{"formula": "Au3Sn6BiSb2", "sg": "C2/m", "case": "-1.5% uniaxial strain along [001]", "xc": "PET-OMat-S (machine-learned potential)", "lowest zone-center optical phonon frequency (negative if imaginary) [cm^-1]": 40.40}
{"formula": "AsLa3S2", "sg": "Immm", "xc": "HSE06", "lowest zone-center optical phonon frequency (negative if imaginary) [cm^-1]": 92.36}
{"formula": "ordered Ga0.5Al0.5N", "sg": "P4/mmm", "case": "-3% uniaxial deformation along [100]", "xc": "r2SCAN", "remark": "doubtful: the differences between the cells may be largely numerical noise or rounding", "lowest zone-center optical phonon frequency (negative if imaginary) [cm^-1]": 234.6}
{"formula": "Cl6KNaSn2", "sg": "R3", "xc": "PBEsol", "lowest zone-center optical phonon frequency (negative if imaginary) [cm^-1]": 50.48, "mean clamped-ion dielectric constant": 3.784, "static refractive index n(0) averaged over directions": 1.945, "signed birefringence (nε − nω)": -0.015}
{"formula": "AlO3Y", "sg": "R-3c", "xc": "r2SCAN", "lowest zone-center optical phonon frequency (negative if imaginary) [cm^-1]": 39.99}
{"formula": "S3SeVZr", "sg": "P3m1", "xc": "rVV10", "lowest zone-center optical phonon frequency (negative if imaginary) [cm^-1]": 30.68}
{"formula": "H6IrLa", "sg": "R-3m", "case": "biaxially strained by +1.2% in the (11-20) plane", "xc": "PBEsol", "lowest zone-center optical phonon frequency (negative if imaginary) [cm^-1]": 67.69, "mean clamped-ion dielectric constant": 7.273, "static refractive index n(0) averaged over directions": 2.697}
{"formula": "MgS4Tl2", "sg": "R-3m", "xc": "BEEF-vdW", "lowest zone-center optical phonon frequency (negative if imaginary) [cm^-1]": 19.87}
{"formula": "As2Ga2In5Sb5", "sg": "R3m", "xc": "r2SCAN", "lowest zone-center optical phonon frequency (negative if imaginary) [cm^-1]": 22.64}
{"formula": "Bi2O3", "sg": "P-421c", "xc": "PBEsol", "lowest zone-center optical phonon frequency (negative if imaginary) [cm^-1]": 27.07, "mean clamped-ion dielectric constant": 6.722, "static refractive index n(0) averaged over directions": 2.593, "signed birefringence (nε − nω)": 0.051, "experiment": "Bi2O3 (P21/c): refractive index 2.45 (at 589 nm)"}
{"formula": "InGaO3", "sg": "Cmc21", "xc": "PET-MAD-S 1.6+D3(BJ) (machine-learned potential)", "lowest zone-center optical phonon frequency (negative if imaginary) [cm^-1]": 71.33}
{"formula": "As2Ge2Te5", "sg": "P-3m1", "case": "-2.25% uniaxial deformation along [11-20]", "xc": "rVV10", "lowest zone-center optical phonon frequency (negative if imaginary) [cm^-1]": -78.01}